Computed values

r2SCAN with spin–orbit coupling gives negative charge carriers (e⁻) in orthorhombic CoHfP in Pnma (remark: The undoped crystal's own electrons and holes change the coefficient by 10 μV/K or more up to 10²⁰ per cm³ at 300 K, up to 10²¹ at 600 K and up to 10²¹ at 900 K, and the second set's often at heavier doping and lower temperature too. Those values hang on the overlap, and on giving electrons and holes the same relaxation time. r2SCAN can close a real gap. HSE06 gives these bands no gap) a Seebeck coefficient at 900 K (doping 1e+18 per cm³) of -39 μV/K, a Seebeck coefficient at 900 K (doping 1e+19 per cm³) of -39 μV/K, a Seebeck coefficient at 900 K (doping 1e+20 per cm³) of -44 μV/K and a Seebeck coefficient at 900 K (doping 1e+21 per cm³) of -69 μV/K.
r2SCAN with spin–orbit coupling predicts that negative charge carriers (e⁻) in layered perovskite MgRb₂F₄ has a Seebeck coefficient at 900 K (doping 1e+18 per cm³) of -551 μV/K, a Seebeck coefficient at 900 K (doping 1e+19 per cm³) of -354 μV/K and a Seebeck coefficient at 900 K (doping 1e+20 per cm³) of -170 μV/K.
HSE06 with spin–orbit coupling gives holes in tetragonal ZnLaSbO in P4/nmm a Seebeck coefficient at 900 K (doping 1e+18 per cm³) of -50 μV/K, a Seebeck coefficient at 900 K (doping 1e+19 per cm³) of 239 μV/K, a Seebeck coefficient at 900 K (doping 1e+20 per cm³) of 229 μV/K and a Seebeck coefficient at 900 K (doping 1e+21 per cm³) of 95 μV/K.
r2SCAN with spin–orbit coupling predicts that holes in orthorhombic LiH₂AsO₄ in Pna2₁ (remark: The holes are so heavy that they may hop rather than move in bands, which the calculation assumes) has a Seebeck coefficient at 900 K (doping 1e+18 per cm³) of 892 μV/K, a Seebeck coefficient at 900 K (doping 1e+19 per cm³) of 694 μV/K, a Seebeck coefficient at 900 K (doping 1e+20 per cm³) of 495 μV/K and a Seebeck coefficient at 900 K (doping 1e+21 per cm³) of 296 μV/K.
HSE06 with spin–orbit coupling gives holes in orthorhombic AlYSr₂S₅ in Cmc2₁ a Seebeck coefficient at 900 K (doping 1e+18 per cm³) of 704 μV/K, a Seebeck coefficient at 900 K (doping 1e+19 per cm³) of 506 μV/K, a Seebeck coefficient at 900 K (doping 1e+20 per cm³) of 313 μV/K and a Seebeck coefficient at 900 K (doping 1e+21 per cm³) of 153 μV/K.
r2SCAN with spin–orbit coupling predicts that negative charge carriers (e⁻) in trigonal Al₄Ga₂O₉ in P3̄c1 has a Seebeck coefficient at 900 K (doping 1e+18 per cm³) of -513 μV/K, a Seebeck coefficient at 900 K (doping 1e+19 per cm³) of -317 μV/K and a Seebeck coefficient at 900 K (doping 1e+20 per cm³) of -138 μV/K.
r2SCAN with spin–orbit coupling gives electrons in NbSbO4 in Pna21 a Seebeck coefficient at 900 K (doping 1e+18 per cm³) of -831 μV/K, a Seebeck coefficient at 900 K (doping 1e+19 per cm³) of -633 μV/K, a Seebeck coefficient at 900 K (doping 1e+20 per cm³) of -434 μV/K and a Seebeck coefficient at 900 K (doping 1e+21 per cm³) of -236 μV/K.
HSE06 with spin–orbit coupling gives negative charge carriers (e⁻) in rhombohedral Ca₄GeSi in R3̄m a Seebeck coefficient at 900 K (doping 1e+18 per cm³) of -492 μV/K, a Seebeck coefficient at 900 K (doping 1e+19 per cm³) of -421 μV/K, a Seebeck coefficient at 900 K (doping 1e+20 per cm³) of -235 μV/K and a Seebeck coefficient at 900 K (doping 1e+21 per cm³) of -89 μV/K.
HSE06 with spin–orbit coupling gives holes in LiCa4B3N6 in Im-3m a Seebeck coefficient at 900 K (doping 1e+18 per cm³) of 707 μV/K, a Seebeck coefficient at 900 K (doping 1e+19 per cm³) of 509 μV/K, a Seebeck coefficient at 900 K (doping 1e+20 per cm³) of 313 μV/K and a Seebeck coefficient at 900 K (doping 1e+21 per cm³) of 137 μV/K.
r2SCAN with spin–orbit coupling predicts that negative charge carriers (e⁻) in tetragonal Ga₂ZnSe₄ in P4̄2m has a Seebeck coefficient at 900 K (doping 1e+18 per cm³) of -449 μV/K, a Seebeck coefficient at 900 K (doping 1e+19 per cm³) of -264 μV/K and a Seebeck coefficient at 900 K (doping 1e+20 per cm³) of -143 μV/K.
HSE06 with spin–orbit coupling predicts that negative charge carriers (e⁻) in rhombohedral CaPdB₂O₆ in R3̄ has a Seebeck coefficient at 900 K (doping 1e+18 per cm³) of -844 μV/K, a Seebeck coefficient at 900 K (doping 1e+19 per cm³) of -646 μV/K, a Seebeck coefficient at 900 K (doping 1e+20 per cm³) of -447 μV/K and a Seebeck coefficient at 900 K (doping 1e+21 per cm³) of -248 μV/K.
r2SCAN with spin–orbit coupling predicts that holes in monoclinic Pd₂GeO₆ in C2/m has a Seebeck coefficient at 900 K (doping 1e+18 per cm³) of 814 μV/K, a Seebeck coefficient at 900 K (doping 1e+19 per cm³) of 623 μV/K, a Seebeck coefficient at 900 K (doping 1e+20 per cm³) of 425 μV/K and a Seebeck coefficient at 900 K (doping 1e+21 per cm³) of 229 μV/K.
HSE06 gives electrons in SmNbO4 in C2/c a Seebeck coefficient at 900 K (doping 1e+18 per cm³) of -781 μV/K, a Seebeck coefficient at 900 K (doping 1e+19 per cm³) of -583 μV/K, a Seebeck coefficient at 900 K (doping 1e+20 per cm³) of -386 μV/K and a Seebeck coefficient at 900 K (doping 1e+21 per cm³) of -196 μV/K.
HSE06 with spin–orbit coupling predicts that electrons in Sr5Si2N6 in C2/c has a Seebeck coefficient at 900 K (doping 1e+18 per cm³) of -522 μV/K, a Seebeck coefficient at 900 K (doping 1e+19 per cm³) of -325 μV/K and a Seebeck coefficient at 900 K (doping 1e+20 per cm³) of -144 μV/K.
HSE06 with spin–orbit coupling gives holes in Sr3Ga3Ge2NbO14 in P321 a Seebeck coefficient at 900 K (doping 1e+18 per cm³) of 822 μV/K, a Seebeck coefficient at 900 K (doping 1e+19 per cm³) of 624 μV/K, a Seebeck coefficient at 900 K (doping 1e+20 per cm³) of 425 μV/K and a Seebeck coefficient at 900 K (doping 1e+21 per cm³) of 226 μV/K.
r2SCAN with spin–orbit coupling gives negative charge carriers (e⁻) in orthorhombic BiCa₄NTe in Cmcm (remark: The undoped crystal's own electrons and holes change the coefficient by 10 μV/K or more up to 10¹⁸ per cm³ at 900 K, and the second set's often at heavier doping and lower temperature too. Those values hang on the gap, and on giving electrons and holes the same relaxation time. r2SCAN usually makes a gap too narrow. HSE06 gives these bands a gap of 0.87 eV) a Seebeck coefficient at 900 K (doping 1e+18 per cm³) of -276 μV/K, a Seebeck coefficient at 900 K (doping 1e+19 per cm³) of -319 μV/K and a Seebeck coefficient at 900 K (doping 1e+20 per cm³) of -150 μV/K.
r2SCAN with spin–orbit coupling gives negative charge carriers (e⁻) in tetragonal CaB₂C₂ in I4/mcm (remark: The undoped crystal's own electrons and holes change the coefficient by 10 μV/K or more up to 10¹⁸ per cm³ at 600 K and up to 10¹⁹ at 900 K, and the second set's often at heavier doping and lower temperature too. Those values hang on the gap, and on giving electrons and holes the same relaxation time. r2SCAN usually makes a gap too narrow. HSE06 gives these bands a gap of 0.98 eV) a Seebeck coefficient at 900 K (doping 1e+18 per cm³) of -71 μV/K, a Seebeck coefficient at 900 K (doping 1e+19 per cm³) of -367 μV/K, a Seebeck coefficient at 900 K (doping 1e+20 per cm³) of -265 μV/K and a Seebeck coefficient at 900 K (doping 1e+21 per cm³) of -115 μV/K.
HSE06 with spin–orbit coupling predicts that negative charge carriers (e⁻) in monoclinic AuAgCl₄ in C2/c has a Seebeck coefficient at 900 K (doping 1e+18 per cm³) of -674 μV/K, a Seebeck coefficient at 900 K (doping 1e+19 per cm³) of -476 μV/K, a Seebeck coefficient at 900 K (doping 1e+20 per cm³) of -281 μV/K and a Seebeck coefficient at 900 K (doping 1e+21 per cm³) of -108 μV/K.
r2SCAN with spin–orbit coupling gives holes in cubic AgSbO₃ in Fd3̄m (remark: The undoped crystal's own electrons and holes change the coefficient by 10 μV/K or more up to 10¹⁸ per cm³ at 600 K and up to 10¹⁹ at 900 K, and the second set's often at heavier doping and lower temperature too. Those values, of which some even have their sign reversed, hang on the gap, and on giving electrons and holes the same relaxation time. r2SCAN usually makes a gap too narrow. HSE06 gives these bands a gap of 2.00 eV; The holes are so heavy that they may hop rather than move in bands, which the calculation assumes) a Seebeck coefficient at 900 K (doping 1e+18 per cm³) of -404 μV/K, a Seebeck coefficient at 900 K (doping 1e+19 per cm³) of 223 μV/K, a Seebeck coefficient at 900 K (doping 1e+20 per cm³) of 495 μV/K and a Seebeck coefficient at 900 K (doping 1e+21 per cm³) of 305 μV/K.
r2SCAN with spin–orbit coupling gives negative charge carriers (e⁻) in colquiriite-type AlSrLiF₆ a Seebeck coefficient at 900 K (doping 1e+18 per cm³) of -568 μV/K, a Seebeck coefficient at 900 K (doping 1e+19 per cm³) of -371 μV/K and a Seebeck coefficient at 900 K (doping 1e+20 per cm³) of -186 μV/K.
HSE06 with spin–orbit coupling gives negative charge carriers (e⁻) in monoclinic AlZn₂AsO₆ in C2/c a Seebeck coefficient at 900 K (doping 1e+18 per cm³) of -494 μV/K, a Seebeck coefficient at 900 K (doping 1e+19 per cm³) of -299 μV/K and a Seebeck coefficient at 900 K (doping 1e+20 per cm³) of -126 μV/K.
r2SCAN with spin–orbit coupling gives electrons in SrCaMgF6 in P-31c a Seebeck coefficient at 900 K (doping 1e+18 per cm³) of -563 μV/K, a Seebeck coefficient at 900 K (doping 1e+19 per cm³) of -366 μV/K and a Seebeck coefficient at 900 K (doping 1e+20 per cm³) of -182 μV/K.
HSE06 with spin–orbit coupling gives holes in rhombohedral PdCaBa₃O₆ in R3̄c a Seebeck coefficient at 900 K (doping 1e+18 per cm³) of 788 μV/K, a Seebeck coefficient at 900 K (doping 1e+19 per cm³) of 589 μV/K, a Seebeck coefficient at 900 K (doping 1e+20 per cm³) of 392 μV/K and a Seebeck coefficient at 900 K (doping 1e+21 per cm³) of 204 μV/K.
HSE06 with spin–orbit coupling predicts that negative charge carriers (e⁻) in cubic ZnAgF₃ in Pm3̄m has a Seebeck coefficient at 900 K (doping 1e+18 per cm³) of -535 μV/K, a Seebeck coefficient at 900 K (doping 1e+19 per cm³) of -338 μV/K and a Seebeck coefficient at 900 K (doping 1e+20 per cm³) of -156 μV/K.
r2SCAN with spin–orbit coupling gives negative charge carriers (e⁻) in NaCl-type DyAs (remark: The undoped crystal's own electrons and holes change the coefficient by 10 μV/K or more up to 10²⁰ per cm³ at 300 K, up to 10²¹ at 600 K and up to 10²¹ at 900 K, and the second set's often at heavier doping and lower temperature too. Those values hang on the overlap, and on giving electrons and holes the same relaxation time. r2SCAN can close a real gap. In the DFT code and without spin-orbit coupling, HSE06 gives these bands no gap) a Seebeck coefficient at 900 K (doping 1e+18 per cm³) of -19 μV/K, a Seebeck coefficient at 900 K (doping 1e+19 per cm³) of -19 μV/K, a Seebeck coefficient at 900 K (doping 1e+20 per cm³) of -22 μV/K and a Seebeck coefficient at 900 K (doping 1e+21 per cm³) of -36 μV/K.
r2SCAN with spin–orbit coupling predicts that holes in monoclinic Ga₄CaO₇ in C2/c has a Seebeck coefficient at 900 K (doping 1e+18 per cm³) of 740 μV/K, a Seebeck coefficient at 900 K (doping 1e+19 per cm³) of 542 μV/K, a Seebeck coefficient at 900 K (doping 1e+20 per cm³) of 342 μV/K and a Seebeck coefficient at 900 K (doping 1e+21 per cm³) of 136 μV/K.
r2SCAN with spin–orbit coupling gives negative charge carriers (e⁻) in cubic HfP₂O₇ in Pa3̄ a Seebeck coefficient at 900 K (doping 1e+18 per cm³) of -727 μV/K, a Seebeck coefficient at 900 K (doping 1e+19 per cm³) of -528 μV/K, a Seebeck coefficient at 900 K (doping 1e+20 per cm³) of -331 μV/K and a Seebeck coefficient at 900 K (doping 1e+21 per cm³) of -139 μV/K.
HSE06 with spin–orbit coupling predicts that negative charge carriers (e⁻) in monoclinic NbTaO₅ in Cc has a Seebeck coefficient at 900 K (doping 1e+18 per cm³) of -711 μV/K, a Seebeck coefficient at 900 K (doping 1e+19 per cm³) of -513 μV/K, a Seebeck coefficient at 900 K (doping 1e+20 per cm³) of -318 μV/K and a Seebeck coefficient at 900 K (doping 1e+21 per cm³) of -145 μV/K.
r2SCAN with spin–orbit coupling predicts that holes in rhombohedral ScCuO₂ has a Seebeck coefficient at 900 K (doping 1e+18 per cm³) of 878 μV/K, a Seebeck coefficient at 900 K (doping 1e+19 per cm³) of 679 μV/K, a Seebeck coefficient at 900 K (doping 1e+20 per cm³) of 481 μV/K and a Seebeck coefficient at 900 K (doping 1e+21 per cm³) of 281 μV/K.
HSE06 with spin–orbit coupling predicts that negative charge carriers (e⁻) in rhombohedral TiZr₃S₈ in R3̄m has a Seebeck coefficient at 900 K (doping 1e+18 per cm³) of -685 μV/K, a Seebeck coefficient at 900 K (doping 1e+19 per cm³) of -496 μV/K, a Seebeck coefficient at 900 K (doping 1e+20 per cm³) of -306 μV/K and a Seebeck coefficient at 900 K (doping 1e+21 per cm³) of -140 μV/K.
HSE06 with spin–orbit coupling gives negative charge carriers (e⁻) in tetragonal Sn₂TlBr₅ in I4/mcm a Seebeck coefficient at 900 K (doping 1e+18 per cm³) of -638 μV/K, a Seebeck coefficient at 900 K (doping 1e+19 per cm³) of -440 μV/K, a Seebeck coefficient at 900 K (doping 1e+20 per cm³) of -250 μV/K and a Seebeck coefficient at 900 K (doping 1e+21 per cm³) of -105 μV/K.
r2SCAN with spin–orbit coupling predicts that holes in beta-ZrBaF₆ has a Seebeck coefficient at 900 K (doping 1e+18 per cm³) of 864 μV/K, a Seebeck coefficient at 900 K (doping 1e+19 per cm³) of 665 μV/K, a Seebeck coefficient at 900 K (doping 1e+20 per cm³) of 467 μV/K and a Seebeck coefficient at 900 K (doping 1e+21 per cm³) of 271 μV/K.